aqueous cleavage of the Si-O bond of Si(OH)2-O in the ring Si(OH)2O(SiH2O) (a cluster model of strained SiO2) by HO2⁻ (keeping its O-O bond), plus 3 explicit H2O, etchant conc. 1 M, proceeding associatively by B3LYP-D4/C-PCM (remark: this method missed its lab check; another of the molecules may react from a side branch more easily) => Gibbs energy change at 25 °C on going from the structure at the foot of the ωB97M-V barrier to the one at its top 36.5 kJ/mol
interstitial Fe atom in organosilicate glass (SiCOH) with CH3:Si = 1:1, q = -1, average of the lowest-energy sites of the cells by r2SCAN (remark: this method missed its lab check; the glass is a bond-switching model) => first-neighbour distance of the Fe atom 1.63 Å
wurtzite GaN with 16.7% Be and 16.7% Ge on the cation sublattice, cell and ions relaxed to zero stress, single Ga32Be8Ge8N48 SQS cell by r²SCAN+rVV10 (remark: not checked against measurements) => a 3.113 Å, c 5.069 Å
As on Al's site near the interface of Al2O3 on cation-terminated In0.5Ga0.5As(001), 1.5 Å into the amorphous Al2O3 from interface 1, the upper cation-terminated (001) face of In0.5Ga0.5As against Al2O3, at a site bonded to 4 O by r2SCAN (remark: one site in one model; includes a wider rearrangement of the stack; not converged with the cell's size; the same calculation in HSE06 missed its lab check) => U_eff = E(q+1) + E(q−1) − 2E(q) at q = -1 0.03 eV
zinc-blende SiGe (F-43m), (P_Ge–v_Si) defect complex, chemically ordered alloy, total spin moment of 2 μ_B in the -1 charge state and 1 μ_B in the -2 charge state by HSE06 (remark: the spin is unsure; from an extrapolated curve; such barriers missed their lab check, and real ones can be far lower) => classical electron trapping barrier from configuration-coordinate potential energy curves, defect charge -1 before capture 0.01 eV, classical hole capture barrier at charge -2 from the configuration coordinate diagram 1.24 eV
reaction Ru(C6H6)(chd)* → Ru(C6H6)* + chd* on Ru(10-15) precovered with 1.2 chd per nm², 1.69 nm² cell, chd: 1,3-cyclohexadiene by RPBE//rev-vdW-DF2 (remark: DFT didn't follow the whole path) => ETS relative to the gas-phase reactant 0.05 eV
(0001) face of β-Si3N4 bearing 6.0 NH2 and 6.0 NH per 100 Å², reaction N-WF3(NH2)2* + NH3 → N-WF2(NH2)3* + HF (co-reactant's ligand exchange; following N-H* + WF6 → N-WF5* + HF and then N-WF5* + NH3 → N-WF4(NH2)* + HF and then N-WF4(NH2)* + NH3 → N-WF3(NH2)2* + HF; the grafted W is bonded to one N of the surface; one surface proton has also moved), in-plane supercell area of 1.50 nm² by r²SCAN+rVV10 => pre-reaction HOMO level of the slab relative to E_vac -5.63 eV, pre-reaction slab LUMO (vs. vacuum) -2.33 eV, position of the slab's highest filled level on the vacuum scale following the reaction and release of any volatile product -5.70 eV, E_LUMO of the reacted slab vs. vacuum (any gas-phase product removed) -2.29 eV
rhodium monosilicide (RhSi) (Pnma), Ni_i by r2SCAN => Ni Bader charge -0.96 e, magnetic moment on the Ni atom 0 μ_B, V_rel 11.9 Å^3, minimum Ni-Si distance 2.10 Å, minimum Ni-Rh distance 2.49 Å
a free-standing (-111) film of 6 cation layers cut from monoclinic (P21/c) ZrO2, with 2 H2O taken up on each face, doped with 2 La for Zr and 1 O vacancy per 44 Å² cell, dopants in the middle layers by r²SCAN+rVV10 (remark: not checked against measurements; sensitive to the arrangement of H; the k-mesh can miss a band edge) => IE (higher-E_vac face) 6.72 eV, depth of the valence band maximum below the lower of the two surface vacuum levels 6.40 eV, electron affinity (EA) at the higher-vacuum-level face 2.98 eV, electron affinity relative to the lower of the film's two vacuum levels 2.67 eV, calculated band gap (counting any surface states) 3.74 eV
S-substituted AlSb (F-43m, Sb-site dopant fraction 6.25%, dopant concentration 1.1×10²¹ cm⁻³), neutral dopants in a periodic supercell, lattice constants fixed at the undoped r2SCAN+rVV10 values, without SOC by TASK on r²SCAN geometries (remark: not checked against measurements; dopant states pin the Fermi level, so the carrier count is an estimate) => EF − EC (rigid-band approximation, undoped host at the same electron concentration) 0.269 eV, DOS at the Fermi level in the rigid-band approximation (undoped host, same electron density) 5.7e+21 per eV per cm³
gas-phase ion-pair formation e⁻ + MnCp(NH2) → Mn(NH2)⁺ + Cp⁻ + e⁻ by CCSD(T)//ωB97X-D3(BJ) (remark: not checked against measurements) => thermochemical threshold Eth(0 K) 8.83 eV
short-circuited Ru(0001)/Pca2_1-Hf0.5Zr0.5O2(111)/Ru(0001) heterostructure, 6 cation planes thick, ordered alloy, hcp Ru strained to fit the film, abrupt single-domain model, polarization counted from cubic fluorite, with Ge in place of all the outermost cations at its top interface, polarized away from the top interface, at the interface that the polarization points toward by r²SCAN+rVV10 (remark: not checked against measurements) => interfacial O–Ru contact density (O in the film, Ru in the electrode) 6.6 per nm², shortest O(film)–Ru(electrode) distance 2.05 Å, mean interfacial bond length between film O and electrode Ru 2.09 Å, interfacial Zr–Ru contact density (Zr in the film, Ru in the electrode) 17.7 per nm², shortest Zr(film)–Ru(electrode) distance 2.99 Å, mean interfacial bond length between film Zr and electrode Ru 3.43 Å
Ge(100)-2×1 saturated with one SH and one H per dimer (SH groups aligned on one side of the row), gain peak (mostly the Ge-H stretch of GeH bonded to three Ge) in the infrared difference spectrum (after less before, reacting groups only, field normal to the surface, 20 cm-1 line width) of the step S-H* + HfCl4 → S-HfCl3* + HCl, in-plane cell area of 1.3 nm² by r²SCAN+rVV10 (remark: the product may have lower forms) => harmonic vibrational frequency 2106 cm^-1
one more H atom on CoSi(100) with Co/Si termination and 17.9 H per nm² already adsorbed, in-plane cell area 1.17 nm² by r²SCAN+rVV10//rev-vdW-DF2 (remark: the same calculation in rev-vdW-DF2 missed its lab check on clean surfaces; the slab's lower magnetic state isn't used) => E_form (ref. H2(g)) -0.10 eV, adsorption energy penalty vs. the clean surface (positive = weaker binding) 0.18 eV
amorphous In-Ga oxide (In:Ga = 1:5), O atom (bonded to 3 Ga; 3.06 Å from the defect) at interstitial H (charge +1; as a hydroxyl; nearest metals Ga at 2.3 Å, Ga at 2.5 Å, In at 2.8 Å, Ga at 2.8 Å and In at 3.3 Å) by LAK on r²SCAN geometries (remark: such values missed their lab check; a learned potential made the glass; includes a lasting rearrangement of the glass) => C_Q (e²qQ/h) of ¹⁷O 4.69 MHz
gas-phase protolysis ScCp3 + N2H4 → Sc(NH2NH)Cp2 + CpH by ωB97M-V//ωB97X-D3(BJ) (remark: this method missed its lab check on transition metals' reaction enthalpies) => ΔH of reaction at 298 K -12.1 kJ/mol, molar Gibbs energy change on reaction at 100 °C and a pressure of 1 bar -22.7 kJ/mol, molar Gibbs energy change on reaction at 200 °C and a pressure of 1 bar -25.5 kJ/mol, molar Gibbs energy change on reaction at 300 °C and a pressure of 1 bar -28.3 kJ/mol, molar Gibbs energy change on reaction at 400 °C and a pressure of 1 bar -31.2 kJ/mol
cubic lanthanum sesquioxide (Ia-3), Ag_La, Wyckoff 24d, CN = 6 (O), d_avg = 2.45 Å by HSE06 (remark: this charge state isn't settled) => Ag–O nearest-neighbour bond length for charge -2 2.26 Å, off-center displacement of Ag (charge state -2) 0.82 Å, Ag–O nearest-neighbour bond length for charge -4 2.53 Å, off-center displacement of Ag (charge state -4) 1.29 Å
exchange reaction RhCl(CO)2(g) + Ga(CH3)3(g) → Rh(CH3)(CO)2(g) + Ga(CH3)2Cl(g) by ωB97X-D3(BJ) => r(Rh–C) for the bond formed in the first product 2.04 Å, Mayer bond index for the Rh-C bond formed in the first product 0.86, Hirshfeld atomic charge of rhodium in product 1 0.23 e, newly formed Ga–Cl bond distance in product 2 2.17 Å, Mayer bond order of the new Ga-Cl bond in the second product 1.04, Hirshfeld partial charge q(Ga) in the second product 0.53 e
CuAl2 (I4/mcm), randomly placed P atoms on Al sites, 11.9 per 100 lattice sites, or 18% of the Al sites by r²SCAN on PBEsol geometries (remark: many defects may have changed form on relaxing; not fully relaxed) => N(EF) 0.27 states/(eV atom)
interstitial H defect in the near-interface region of a SiO2/4H-SiC(1-100) stack, 1.8 Å into the 4H-SiC from interface 2, bonded to 1 Si at charge +1, bonded to 1 Si at charge -1 by TASK (remark: one site in one model; shallow levels aren't counted; includes a wider rearrangement of the stack; involves a charge that breaks a bond of the interface's own; the defect moves or rebonds away from this site) => equilibrium defect charge at EF − EV = 0, referenced to the 4H-SiC valence band 1 e, stable charge state at the CBM of 4H-SiC -1 e
α-AlF3(01-12) at its sixfold site, ligand transfer F* + HI → I* + HF, which hands I to a top Al atom (originally bonded to 6 F), 1.92 nm² cell by transition-state theory on HSE06-D3(BJ)//r²SCAN+rVV10 (remark: r2SCAN+rVV10 missed its lab check on barriers; a higher saddle may lie on the way; the barrier may be largely the molecule's release from another site) => lg(r/s⁻¹) per free surface site at 150 °C, starting from the gas at a pressure of 1 Torr -1.5, lg(r/s⁻¹) per free surface site at 250 °C, starting from the gas at a pressure of 1 Torr -0.6, lg(r/s⁻¹) per free surface site at 350 °C, starting from the gas at a pressure of 1 Torr 0.0, log10 of the surface reaction rate constant in s⁻¹ at 150 °C, from the adsorbed state -0.1, log10 of the surface reaction rate constant in s⁻¹ at 250 °C, from the adsorbed state 2.4, log10 of the surface reaction rate constant in s⁻¹ at 350 °C, from the adsorbed state 4.2
amorphous HfO2/amorphous InGaZn4O7 heterostructure, O atom (bonded to 2 Zn at 1.97 to 2.04 Å and 1 In at 2.05 Å; 2.8 Å from the defect's centre; 5.5 Å into the amorphous InGaZn4O7 from the interface) at an O vacancy (charge +2; 5.5 Å into the amorphous InGaZn4O7 from the interface) in a stack by PBEsol ΔSCF on HSE06 geometries (remark: atoms' shifts narrowly missed their lab check; one small model of the interface; includes a wider rearrangement of the stack) => O 1s binding energy shift relative to the average inside the defect-free amorphous InGaZn4O7 0.22 eV, O 1s initial-state shift with respect to the average binding energy in the interior of the amorphous InGaZn4O7 without the defect 0.38 eV, final-state relaxation component of the oxygen 1s photoemission shift from the average line inside the amorphous InGaZn4O7 before the defect is introduced -0.16 eV
H-terminated Si(100)-(2×1) (one H per dimer atom), band of the bend of CH bonded to two C and Hf (mixed with the C-C stretch of CH bonded to two C and Hf; the 3rd highest in wavenumber of 6 such; 6 modes per cell) at the reacting site after the step Si-H* + Hf(MeCp)2Me(OMe) → Si-Hf(MeCp)2(OMe)* + CH4, in-plane cell area of 1.2 nm² by PBEsol (remark: not checked against measurements; the product may have lower forms) => infrared intensity I⊥ (per cell, field perpendicular to the surface plane) 5.8 km/mol
bare Pnma-NiSi(010) (shortest cell edge along b), surface Si atom (bonded to 4 Ni and Si, and to N of the adsorbate; level with the adsorbate-free surface's top heavy atom; one of 3 alike) beside intact adsorbed W(NtBu)2(NMe2)2, adsorbed at an areal density of 0.44/nm² by r²SCAN+rVV10 (remark: the thin slab distorts; the surface is metastable, as it has a lower form; partly dissociated, with a bond stretched by over 18%) => distance from Si to its nearest bonded Ni neighbour 2.25 Å, largest bond length d(Si–Ni) 2.38 Å, internuclear distance of the silicon-silicon bond 2.45 Å, Si–N bond length to the adsorbate 1.87 Å
zinc-blende BP (F-43m), Nb on B's site by DD-RSH-CAM => maximum stable charge state 2 e, lowest stable charge state q 0.00 e
4H-carborundum, (F_C–Mg_Si) defect complex, 4H polytype, charge +1, on the Si site with 4 C at 1.88 to 1.89 Å and the C site with 4 Si at 1.88 to 1.90 Å, atom: F with 3 Si at 1.88 to 2.31 Å and 1 Mg at 2.06 Å, part of the defect by r2SCAN => ground-state Bader charge of F -0.94 e
a-GaZnO (Ga:Zn = 5:1), metal atom (of those within 4 Å) whose 1s level changes most at interstitial H (charge +1) by LAK on r²SCAN geometries (remark: such values missed their lab check; a learned potential made the glass; some sites include a lasting rearrangement of the glass) => mean abs(C_Q) of ⁶⁷Zn for 11 sites with Zn as that atom 27.0 MHz, smallest absolute ⁶⁷Zn quadrupole coupling constant C_Q among 11 sites occupied by Zn 12.3 MHz, largest absolute ⁶⁷Zn NQCC (C_Q) of 11 sites with Zn in that position 46.7 MHz, 1σ spread in the magnitude of C_Q(⁶⁷Zn) across 11 Zn sites 12.7 MHz, size of the quadrupole coupling C_Q of ⁶⁷Zn, mean over the 3 sites where it's bonded to 3 O 43.0 MHz, size of the quadrupole coupling C_Q of ⁶⁷Zn, mean over the 5 sites where it's bonded to 4 O 25.5 MHz
magnesium cluster (n = 2) on a bare monoclinic-phase HfO2(-111) substrate, most favorable adsorption geometry found, cluster unreacted with the surface by HSE06+D3(BJ)//r²SCAN+rVV10 (remark: the same calculation in r2SCAN+rVV10 missed its lab check; rests on an intact structure that is metastable against reacting with the surface) => energy gain per atom on clustering of isolated adatoms (positive if clustering is favourable) 0.01 eV, single-atom removal energy, referenced to an isolated adatom on the surface 0.01 eV
vapor-phase reaction of the amidinate Rh(Me-amd)(CO)2 with HI yielding RhH(Me-amd)I(CO)2, Me-amd: N,N'-dimethylacetamidinate by PW6B95-D3(BJ)//ωB97X-D3(BJ) (remark: the same calculation in ωB97M-V missed its lab check on transition metals' reaction enthalpies; the path may end in a higher isomer of the product) => ΔH of reaction at 298 K -53.2 kJ/mol
single Ru adatom on one layer of pseudomorphic Zn on Cu(100) by r²SCAN+rVV10 (remark: a lower site may have been missed; the adatom is metastable, as it's lower once it enters or rearranges the surface; the adatom is partly embedded, or the surface buckles under it; functionals disagree on its spin; the added element's arrangement is assumed) => energy change for site exchange with a surface atom -1.439 eV
beta-gallium sesquioxide, (Zr_Ga–v_Ga) defect complex, most stable geometry for each charge state by DD-r²SCAN (remark: not checked against measurements) => min eig(Pij), elastic dipole tensor, q = -2, EF − E_VBM = 0 (positive for expansion) 4.3 eV, second-largest principal value of the elastic dipole tensor Pij at q = -2 with the Fermi level at the valence band edge (positive sign for expansion) 8.8 eV, highest principal component of the elastic dipole tensor, P_max (charge state -2, Fermi level at the valence band maximum, positive for expansion of the host) 20.3 eV
amorphous 2:3:1 indium-gallium-zinc oxide, O atom (neighbours Ga at 1.94 Å (which has 4 O), Ga at 2.00 Å (4 O), In at 2.16 Å (6 O), In at 2.52 Å (6 O); 1.98 Å from the defect) at an O vacancy (charge 0; the missing O was bonded to 1 In and 2 Ga; nearest metals In at 1.6 Å, Ga at 1.8 Å, Ga at 2.1 Å, In at 2.9 Å and In at 3.6 Å), broadened by 1 eV, energy scale aligned to the experimental peak of ZnO by LAK with a full core hole on r²SCAN geometries (remark: not checked against measurements; a learned potential made the glass) => O K-edge XAS peak cross-section (1st of 4 peaks) 0.98 Mb, O K-edge XAS peak cross-section (peak 2 of 4) 0.95 Mb, σ_peak (O K-edge XAS, peak 3 of 4) 0.39 Mb, σ_abs at the 4th of 4 O K-edge maxima 0.42 Mb